compound, symmetry, system, functional, remark, result
trigonal TiTa2Mo6, #162, -, DFT (PBEsol), -, calculated band gap 0.00 eV
monoclinic Sr2Au6Sn, #12, -, PET-OMat-S (machine-learned potential), -, G_VRH 15.17 GPa; VRH-averaged elastic modulus E 42.16 GPa; Poisson's ratio (Voigt–Reuss–Hill average) 0.390; longitudinal acoustic velocity (polycrystalline average) 2.704 km/s; isotropic aggregate VS 1.149 km/s; Debye characteristic temperature from elastic data 134.6 K
monoclinic Ag6Cu, #12, +3.6% shear strain between [100] and [010], r2SCAN meta-GGA, doubtful, DOS near EF (about ±0.2 eV) 0.242 states/eV per atom
monoclinic Zn2SSe, #6, -, r2SCAN meta-GGA, -, E_f -0.90 eV atom⁻¹
monoclinic Cu2Ni3Sn2, #12, -1.5% biaxial strain in the (001) plane, r2SCAN meta-GGA, -, distance from Sn to its farthest first-shell neighbor 2.598 Å; perpendicular strain ε⊥ along the (001) normal 1.664 %
CuCd2GaS4, Pmn21, -, HSE06 hybrid DFT, -, calculated lowest direct bandgap 1.980 eV; median of the optical transition energies 6.916 eV
rhombohedral GdNiO2, #166, -, DFT (PBEsol), -, volume per atom 15.6 Å3/atom
tetragonal Na2InGaSe4, #82, -, r2SCAN meta-GGA, -, electron effective mass m* 0.24 m₀
monoclinic Ta2V4FeIr, #6, -0.5% uniaxial strain along [010], DFT (PBEsol), -, DOS near EF (about ±0.2 eV) 0.706 states/eV per atom; total energy per atom referenced to zero strain 0.422 meV per atom; uniaxial stress (tension positive) -2.054 GPa
Ba2Pd6SiAs, R-3m, -, HSE06 hybrid DFT, -, calculated band gap 0.00 eV
rhombohedral Ba6Ni5O15, #155, -, r2SCAN meta-GGA, doubtful: two programs disagree under PBEsol, shortest Ba–X distance (X in the first shell) 2.563 Å
rhombohedral IrTe6Br3, #167, +1.5% uniaxial strain along [0001], rev-vdW-DF2, -, harmonic mean of the directional hole effective masses 0.602 m₀; total energy per atom referenced to zero strain 1.084 meV per atom; uniaxial stress (tension positive) 0.775 GPa
rhombohedral CdSiH6, #148, -, PET-MAD-S 1.6 (machine-learned potential), -, G_VRH 21.42 GPa; VRH-averaged elastic modulus E 47.94 GPa; single-crystal elastic constant C11 43.64 GPa; single-crystal elastic constant C12 -6.76 GPa; single-crystal elastic constant C13 18.48 GPa; single-crystal elastic constant C33 63.97 GPa
monoclinic Sb4AlN3As2, #8, -, r2SCAN+SOC, doubtful: it includes the strain energy of another functional's geometry, E_f 0.13 eV atom⁻¹
tetragonal V7Ni, #139, -, rSCAN, -, DOS near EF (about ±0.2 eV) 0.938 states/eV per atom
hexagonal LaAgSb, #194, -, PET-OMat-S (machine-learned potential), -, lowest zone-center optical phonon frequency (negative if imaginary) 38.72 cm⁻¹
Ru2Al3, I4/mmm, +0.75% uniaxial strain along [100], r2SCAN meta-GGA, -, c-axis lattice parameter 14.23 Å; ρ 6.934 g/cm3; avg. NN distance rNN 2.544 Å; shortest Ru–X distance (X in the first shell) 2.517 Å; distance from Ru to its farthest first-shell neighbor 3.101 Å; average Poisson strain -0.199 %
FePtNi4, Cmmm, +4.5% biaxial strain in the (100) plane, EAM (force field), -, volume per atom 11.5 Å3/atom
tetragonal TaRh2Al, #123, -3% uniaxial strain along [110], r2SCAN meta-GGA, -, average Poisson strain 1.094 %
orthorhombic Lu2ZnNi2, #71, -, r2SCAN meta-GGA, -, volume per atom 17.1 Å3/atom
triclinic Ag2BiGaSe4, #1, P1 order, r2SCAN meta-GGA, -, E_f -0.32 eV atom⁻¹
cubic TiRhCoCu, #216, -, DFT (PBEsol), -, magnetization M 0.13 Bohr magnetons per atom
Pt3Fe2Ni2, Imm2, at 15 GPa, DFT (PBEsol), -, DOS near EF (about ±0.2 eV) 1.219 states/eV per atom; degree of spin polarisation around EF -15.29 %; highest spin moment of any atom 2.656 μB
trigonal KCrS2O8, #147, -, DFT (PBEsol), doubtful, harmonic mean of the directional hole effective masses 8.963 m₀
tetragonal GaAl4N5, #87, -, PET-MAD-S 1.6 (machine-learned potential), -, G_VRH 191.1 GPa; VRH-averaged elastic modulus E 457.9 GPa; single-crystal elastic constant C11 458.9 GPa; single-crystal elastic constant C12 120.4 GPa; single-crystal elastic constant C13 178.5 GPa; single-crystal elastic constant C33 400.9 GPa
cubic Ta11NbCr4, #221, -, MS-B86bl, -, DOS near EF (about ±0.4 eV) 1.208 states/eV per atom
rhombohedral VGaO3, #161, -, MACE-MPA-0 (machine-learned potential), -, single-crystal elastic constant C44 58.58 GPa; Poisson's ratio (Voigt–Reuss–Hill average) 0.341; longitudinal acoustic velocity (polycrystalline average) 7.209 km/s; isotropic aggregate VS 3.544 km/s; Debye characteristic temperature from elastic data 543.5 K
CdI2-type nickel dioxide, -, +1.12% shear strain between [11-20] and [1-100], r2SCAN+rVV10, -, total energy per atom referenced to zero strain 0.561 meV per atom; σ_shear 1.678 GPa
cubic MnPt15, #221, -, SevenNet-l3i5 (machine-learned potential), -, volume per atom 15.7 Å3/atom
monoclinic Sc6S2Se2Te5, #12, at 0.5 GPa, HSE06+D3, -, calculated lowest direct bandgap 1.413 eV
tetragonal La2IrO5, #87, +0.8% biaxial strain in the (100) plane, DFT (PBEsol), -, DOS near EF (about ±0.4 eV) 0.588 states/eV per atom; total energy per atom referenced to zero strain 1.321 meV per atom; average of the two in-plane principal stresses (tension taken as positive) 1.882 GPa
monoclinic Sb2Ga2SSe5, #8, -1.5% uniaxial strain along [001], HSE06+D3, -, calculated band gap 0.65 eV